Calculated properties

a-InGaZnO$_{4}$, O atom (bonded to 1 Ga and 2 Zn; 3.68 Å from the defect) at an O vacancy (charge +2; the missing O was bonded to 2 Ga and 1 Zn; nearest metals Ga at 2.3 Å, Zn at 2.6 Å, Ga at 3.0 Å, Ga at 3.4 Å and Zn at 3.4 Å) by DFT-r2SCAN (remark: not checked against measurements; a learned potential made the glass; without the cell's charged background, about 0.2 eV higher per unit of positive charge; with the core hole its sign may differ) → initial-state O 1s binding-energy shift (relative to its element's mean in the defect-free film) 0.26 eV, initial-state O 1s binding-energy shift (relative to the same atom without the defect) -0.12 eV
a-Ga$_{2}$O$_{3}$, O atom (bonded to 3 Ga; 2.96 Å from the defect) at interstitial H (charge -1; as H on metal; nearest metals Ga at 1.6 Å, Ga at 2.2 Å, Ga at 2.5 Å, Ga at 2.6 Å and Ga at 3.2 Å) by DFT-r2SCAN (remark: not checked against measurements; a learned potential made the glass; usually not the lowest form at this charge; includes a lasting rearrangement of the glass; without the cell's charged background, about 0.2 eV higher per unit of positive charge; with the core hole its sign may differ) → initial-state O 1s binding-energy shift (relative to its element's mean in the defect-free film) -0.56 eV, initial-state O 1s binding-energy shift (relative to the same atom without the defect) -0.43 eV
a-In–Ga–Zn–O with cation ratio In:Ga:Zn = 1:1:2, O atom (bonded to 4 Zn; 2.91 Å from the defect) at an O vacancy holding two H (charge +2; as one H on metal and a hydroxyl; the missing O was bonded to 2 In and 2 Zn; nearest metals In at 2.0 Å, Zn at 2.5 Å, In at 2.8 Å, Zn at 3.1 Å and Zn at 3.5 Å) by DFT-r2SCAN (remark: not checked against measurements; a learned potential made the glass; without the cell's charged background, about 0.2 eV higher per unit of positive charge; with the core hole its sign may differ) → initial-state O 1s binding-energy shift (relative to its element's mean in the defect-free film) 0.31 eV, initial-state O 1s binding-energy shift (relative to the same atom without the defect) 0.21 eV